Ru$_{2}$ScBP (Cmcm) by DFT-r2SCAN -> elastic Debye temperature 431.6 K
Ti$_{3}$S$_{4}$Te$_{2}$ (P$\bar{3}$m1), -2.25% biaxial strain in (0001), no Poisson relaxation by r2SCAN+D3(BJ) -> density of states within about 0.2 eV of the Fermi level 0.359 states/eV per atom, energy relative to the unstrained cell 11.01 meV/atom, mean in-plane stress, positive in tension -3.674 GPa
PdB$_{2}$SiO$_{6}$ (R$\bar{3}$) by CHGNet 0.3.0 (machine-learned potential) -> volume 9.1 Å³ per atom
Pb2TeS (P4/mmm), on the lattice of In2TeS by AM05 -> calculated band gap 0.00 eV
CdNaF$_{3}$ (R3c) by DFT-HSE06 -> lattice constant a 5.768 Å, lattice constant c 15.22 Å, density 4.370 g/cm³, mean distance to the nearest neighbour 2.228 Å, shortest distance from Na to its first shell of neighbours 2.273 Å, longest distance from Na to its first shell of neighbours 2.401 Å
FeSrSb$_{2}$O$_{6}$ (R3), using the CaFeSb$_{2}$O$_{6}$ cell parameters by HSE12s -> calculated band gap 2.04 eV
InPdZrLi (P4/nmm) by DFT-PBEsol (remark: without LO-TO splitting) -> highest zone-center phonon 359 cm⁻¹
InRuHfSc (P4mm) by DFT-PBEsol -> calculated band gap 0.00 eV
NbS$_{2}$ (niobium disulphide) (Pa$\bar{3}$) by r2SCAN+rVV10 -> density of states within about 0.4 eV of the Fermi level 0.927 states/eV per atom
AgLuSrSSe$_{2}$ (Cmcm) by SevenNet-0 (machine-learned potential) -> lowest optical phonon at the zone centre (negative if imaginary) 42.85 cm⁻¹
A15 triniobium aluminide (Pm$\bar{3}$n) by SG4 -> density of states within about 0.2 eV of the Fermi level 1.541 states/eV per atom
AgGaS2 (R-3m), +0.75% shear strain between [11-20] and [1-100] by r2SCAN+rVV10 (remark: doubtful) -> hole mass (harmonic mean over directions) 0.566 m_e
Ti$_{5}$Co$_{6}$Nb (Cmmm) by DFT-r2SCAN -> density of states within about 0.4 eV of the Fermi level 0.661 states/eV per atom, spin polarisation near the Fermi level 66.99 %, largest spin moment on one atom 1.454 μB
GaAu$_{4}$Y (Cmmm) by rMS-RPBEl -> volume 19.4 Å³ per atom
Zn$_{5}$MgSe$_{2}$Te$_{4}$ (P3m1), under biaxial strain of +2.4% in the (0001) plane by BLYP -> calculated smallest direct gap 0.751 eV
GaAlTeSSe (Pc), +3.38% shear, axes [100] and [010] by DFT-r2SCAN -> hole mass (harmonic mean over directions) 0.553 m_e, energy relative to the unstrained cell 2.671 meV/atom, shear stress 0.879 GPa